{"compound": "amorphous SiO2 with 4.1 OH per nm²", "system": "C atom (in C2H4O; bonded to H, O and C, and to O of the surface) of reacted MeCHO (inserted into a surface Si-O bond), coverage 0.69 per nm²", "method": "PBEsol ΔSCF on r2SCAN+rVV10 geometries", "remark": "not checked against measurements; one small patch, and a learned potential made the glass; the surface is metastable, as it has a lower form; other products may be lower", "core-level C 1s binding-energy shift (relative to C bonded to H, O and C in gaseous MeCHO) [eV]": -0.01}
{"compound": "Ru(0001)-(2×2) with 0.25 ML of O in hcp sites", "system": "C atom (bonded to 3 H and C) of intact adsorbed RuCpEt(CO)2, surface concentration Γ = 0.99 nm⁻²", "method": "PBEsol ΔSCF on r2SCAN+rVV10 geometries", "remark": "not checked against measurements; at best metastable, as a reacted form is lower; the hole is probably overscreened in this small cell", "core-level C 1s binding-energy shift (relative to C bonded to 3 H and C in gaseous RuCpEt(CO)2, after adding the adsorbate-free surface's work function) [eV]": -0.21}